First-principles data

Calculations on Ti₂CN (P4/mmm) with r2SCAN yield a strongest Raman line efficiency of 0 ×10⁻⁹ per cm per sr and a total Raman efficiency of 0 ×10⁻⁹ per cm per sr.
With HSE06+SOC, we obtain for hole carriers in ordered W₀.₅Mo₀.₅S₂ (Cmm2) a highest power factor over relaxation time (with a coefficient of at least 100 microvolt per K, 300 K) of 3.6 ×10¹⁰ W/(m K² s), a highest power factor over relaxation time (with a coefficient of at least 100 microvolt per K, 600 K) of 10 ×10¹⁰ W/(m K² s) and a highest power factor over relaxation time (with a coefficient of at least 100 microvolt per K, 900 K) of 23 ×10¹⁰ W/(m K² s).
Calculations on TaW₃ intermetallic (Cmcm) with r2SCAN yield a rms displacement at 298 K (Ta, a) of 0.048 Å, a rms displacement at 298 K (Ta, b) of 0.047 Å, a rms displacement at 298 K (Ta, c) of 0.047 Å, a rms displacement at 298 K (W, a) of 0.047 Å, a rms displacement at 298 K (W, b) of 0.047 Å and a rms displacement at 298 K (W, c) of 0.047 Å.
Calculations on manganese(II) metaphosphate (C2/c) with r2SCAN+U and HSE06 yield a strongest infrared line of 994 cm-1, a strongest infrared line's intensity of 1286 km/mol, a total infrared intensity of 6501 km/mol and a highest polar longitudinal frequency of 1360 cm-1.
With HSE06, we obtain for O 1s core-level photoemission in Pt₂Sc₂O₇ (platinum scandium oxide) (Fd3̄m) a binding energy from the valence band top of 527.39 eV.
Calculations on SrCaMnGaO₅ (C2) with r2SCAN+U yield a computed non-polar reference's band gap of 1.50 eV.
Calculations on Sr₂SbH (P4/nmm) (calculated at 300 K) with r2SCAN+rVV10 yield a frequency below which heat is carried (50%) of 68 cm-1 and a frequency below which heat is carried (90%) of 123 cm-1.
With r2SCAN, we obtain for ZrTiN (zirconium titanium nitride) (Pmmn) a plasma energy (a) of 4.6 eV, a plasma energy (b) of 3.7 eV and a plasma energy (c) of 3.2 eV.
With r2SCAN, we obtain for Ag2SeO4 (I-42m) (remark: without LO-TO splitting) a highest zone-center phonon frequency of 816 cm-1.
With PBEsol+SOC, we obtain for W₃Mo intermetallic (P2/m) an electron phonon coupling lambda of 0.29, a three lowest branches share of lambda of 25 %, a superconducting temperature of 0.00 K, a superconducting temperature anisotropic of 0.00 K, a Sommerfeld coefficient with phonon enhancement of 5.3 mJ/(K² mol of formula units) and a states of both spins at Fermi level of 0.44 per eV per atom.
Calculations on ZnCrP₂O₇ (P1̄) (calculated at 300 K) with r2SCAN+U yield a lattice thermal conductivity within one 100 nm grain (a) of 2.3 W/(m K), a lattice thermal conductivity within one 100 nm grain (b) of 3.0 W/(m K) and a lattice thermal conductivity within one 100 nm grain (c) of 1.9 W/(m K).
Calculations on MgS2 (Pa-3) (at 300 K) with r2SCAN yield a frequency below which heat is carried (50%) of 97 cm-1 and a frequency below which heat is carried (90%) of 212 cm-1.